First-principles data

At the ωB97X-D3(BJ) level, gaseous Ti(NCO)(NMe2)3⁺ (doublet, cation of: tris(dimethylamido)(isocyanato)titanium) shows a vibrational zero-point energy of 7.070 eV.
At the ωB97X-D3(BJ) level, gaseous SeCl(NHtBu)⁻ (doublet, in loosely held pieces, anion of: (tert-butylamido)chloroselenium) shows a vibrational zero-point energy of 3.798 eV.
At the ωB97X-D3(BJ) level, gaseous NbCl5(SMe2)⁻ (doublet, anion of: pentachloro(dimethyl sulfide)niobium) shows a vibrational zero-point energy of 2.303 eV.
According to ωB97X-D3(BJ), gaseous Mo(CO)5(py) (name: pentacarbonyl(pyridine)molybdenum) has a vibrational zero-point energy of 3.635 eV.
At the ωB97X-D3(BJ) level, gaseous TiPh(OMe)3⁻ (doublet, anion of: trimethoxo(phenyl)titanium) shows a vibrational zero-point energy of 5.782 eV.
At the ωB97X-D3(BJ) level, gaseous Ga(OH)(Me-amd)2⁻ (doublet, rearranged, anion of: bis(N,N'-dimethylacetamidinato)(hydroxo)gallium) (remark: the ion is at best metastable) shows a vibrational zero-point energy of 7.551 eV.
According to ωB97X-D3(BJ), gaseous SnMe3(NiPr2)⁻ (doublet, anion of: (diisopropylamido)trimethyltin) (remark: the ion is at best metastable) has a vibrational zero-point energy of 8.151 eV.
At the ωB97X-D3(BJ) level, gaseous P(SMe)3 (name: tris(methanethiolato)phosphine) shows a vibrational zero-point energy of 3.275 eV.
At the ωB97X-D3(BJ) level, gaseous TeMe(OtBu)⁻ (doublet, anion of: (tert-butoxo)(methyl)tellurium) shows a vibrational zero-point energy of 4.362 eV.
According to ωB97X-D3(BJ), gaseous V(NtBu)H3⁻ (doublet, anion of: (tert-butylimido)trihydridovanadium) has a vibrational zero-point energy of 3.866 eV.
At the ωB97X-D3(BJ) level, gaseous Fe(CO)4(PMe3)⁺ (doublet, cation of: tetracarbonyl(trimethylphosphine)iron) shows a vibrational zero-point energy of 4.088 eV.
According to ωB97X-D3(BJ), gaseous Rh(iPr-amd)(C2H4) (name: (N,N'-diisopropylacetamidinato)(ethylene)rhodium) has a vibrational zero-point energy of 8.167 eV.
At the ωB97X-D3(BJ) level, gaseous ScCl3(NMe3)⁺ (doublet, in loosely held pieces, cation of: trichloro(trimethylamine)scandium) shows a vibrational zero-point energy of 3.389 eV.
According to ωB97X-D3(BJ), gaseous CoCp(NMe3)⁻ (quartet, in loosely held pieces, anion of: (cyclopentadienyl)(trimethylamine)cobalt) (remark: the ion is at best metastable) has a vibrational zero-point energy of 5.521 eV.
At the ωB97X-D3(BJ) level, gaseous NbF5(OMe2) (name: (dimethyl ether)pentafluoroniobium) shows a vibrational zero-point energy of 2.572 eV.